DFT results

Compound & Symmetry & Case & Functional & Remark & Result \\
\hline
Rh3LaO6 & Cmcm & - & r2SCAN & - & G 56 GPa; E 148 GPa \\
CuTmO2 & R-3m & temperature: 300 & Boltzmann equation in the hybrid HSE06 & - & average lattice thermal conductivity at room temperature from the Boltzmann transport equation (HSE06) 27.89 W m⁻¹ K⁻¹; smallest eigenvalue of the HSE06 κ_l tensor at room temperature 23.9 W m⁻¹ K⁻¹; max-to-min anisotropy ratio of the phonon thermal conductivity at room temperature from HSE06 BTE calculations 1.50; mean ratio of phonon linewidth to phonon frequency at room temperature from the Boltzmann equation with HSE06 force constants 1.35 %; relative coherence contribution to the lattice thermal conductivity at room temperature (BTE, HSE06) 0.35 % \\
CaMoO3 & Pnma & - & r2SCAN+U & - & G 83 GPa; E 216 GPa \\
Ti4N3 & C2/m & - & r2SCAN & - & total magnetic moment per atom 0.00 Bohr magnetons per atom \\
Th2Al3Ga9La2Ba2N18 & P1 & - & PBEsol & - & ΔH_f -0.91 eV per atom \\
CaZrGeO5 & C2/c & - & HSE06+D3 & - & theoretical band-gap energy 5.77 eV \\
Ru5CrB12 & P-6m2 & - & r2SCAN & - & bulk modulus K 307 GPa \\
LiNbB2O6 & R-3 & - & r2SCANh & - & theoretical band-gap energy 4.72 eV \\
Zn2Ir3RhTi2 & Pn-3m & - & r2SCAN & - & ΔH_f -0.82 eV per atom \\
ReW2Ta & Fm-3m & - & HSE06 & - & total magnetic moment per atom 0.00 Bohr magnetons per atom \\
IrBiSe3 & Pnma & temperature: 600, bands: hse06, carriers: electrons, doping: 19 & strained cells' levels (r2SCAN, without spin-orbit coupling) & - & deformation potential Ξ of the conduction band 2.5 eV \\
Ga2HgS2 & P-3m1 & - & r2SCAN+rVV10 & - & density ρ 5.85 g/cc; energy above the lowest-energy combination of other phases 74 meV atom⁻¹; cohesive energy (E_coh) 3.14 eV per atom \\
HfF4 & I4/mmm & - & optB86b-vdW & - & total magnetic moment per atom 0.00 Bohr magnetons per atom \\
AlBe2LiS4 & Pc & temperature: 300 & r2SCAN & - & phonon thermal conductivity κ_ph in the direction where it is highest, from the Boltzmann equation with r2SCAN at room temperature 30.18 W m⁻¹ K⁻¹; directionally averaged lattice thermal conductivity κ_l at room temperature for a monoisotopic composition (Peierls–Boltzmann equation, r2SCAN) 27.90 W m⁻¹ K⁻¹; r2SCAN BTE 4ph share of heat-carrying phonon scattering at room temperature 5.6 %; r2SCAN BTE mean free path Λ_50 at 50% thermal conductivity accumulation at room temperature 171.9 nm; κ_ph,a (300 K, r2SCAN BTE) 30.07 W m⁻¹ K⁻¹; lattice thermal cond. κ_latt ∥ b (T = 300 K, r2SCAN, Boltzmann eq.) 24.60 W m⁻¹ K⁻¹ \\
Hf3Ru3GeAs2 & P-62m & - & r2SCAN & - & ΔH_f -0.86 eV per atom \\
ScAsTe3 & C2/m & temperature: 600, bands: hse06, carriers: holes, doping: 19 & AMSET without the carriers' screening of phonons (r2SCAN's bands fitted to HSE06's, with spin-orbit coupling) & - & p-type Seebeck coefficient S (10¹⁹ cm⁻³, 600 K, AMSET) 291 μV K⁻¹; AMSET power factor S²σ at optimal hole doping at 600 K 10.4 μW/(cm K²); AMSET best-axis power factor S²σ at optimal hole doping at 600 K 29.7 μW/(cm K²); thermoelectric power factor (PF) anisotropy ratio, best/worst axis, with hole doping optimized for the best axis (AMSET, T = 600 K) 19.4; peak p-type ZT at 600 K with an assumed lattice thermal conductivity 0.44 \\
Cd5P2I4 & Pm & - & r2SCAN+rVV10 & - & ΔH_f -0.42 eV per atom \\
1T-RhTe2 & - & - & r2SCAN & - & bulk modulus K 48 GPa \\
BaLi2S2 & I4/mmm & - & r2SCAN+rVV10 & - & ΔH_f -1.87 eV per atom \\
GaSbTe & Pnma & temperature: 900, bands: hse06, carriers: holes, doping: 19 & phonons at Γ and the response to a field (r2SCAN) & - & AMSET input static dielectric constant ε_0 10.8; effective polar-optical-phonon (POP) energy 21 meV \\
AlAsO4 & I-4 & - & harmonic phonons in HSE06 (as a correction to r2SCAN's) & - & ⟨ω_ph⟩ (HSE06) 471 cm^-1; zero-point vibrational energy calculated with HSE06 87.5 meV atom⁻¹; lowest phonon frequency at zone-boundary wavevectors that double the primitive cell (HSE06, imaginary taken as negative) 34 cm^-1; upper limit of the phonon spectrum calculated with HSE06 1057 cm^-1 \\
Pt2CdCuO6 & Cmmm & temperature: 300 & HSE06 & without scattering by spins, k-mesh untested & HSE06 BTE lattice thermal conductivity κ_L in the best-conducting direction at room temperature 53.06 W m⁻¹ K⁻¹; Tr(κ_L)/3 of the isotope-pure crystal at room temperature from the phonon Boltzmann equation with HSE06 35.30 W m⁻¹ K⁻¹; lattice thermal conductivity along the a axis at room temperature from the Boltzmann transport equation with HSE06 28.79 W m⁻¹ K⁻¹; κ_ph,b (300 K, HSE06 BTE) 21.12 W m⁻¹ K⁻¹; phonon thermal conductivity along c at room temperature from Boltzmann transport calculations with the HSE06 hybrid functional 53.06 W m⁻¹ K⁻¹ \\
La2SrSi6ON10 & P4bm & - & derived from first-order quasi-harmonic phonons in HSE06 (with r2SCAN's k-mesh correction) & - & HSE06 thermoelastic relaxation strength Δ at room temperature 2.38 parts per thousand \\
Ga3Cd7Sb3S7 & Pmm2 & carriers: holes & HSE06 with spin-orbit coupling where it matters, at 300 K & - & valence-band DOS effective mass m_d* from HSE06 0.46 m_e \\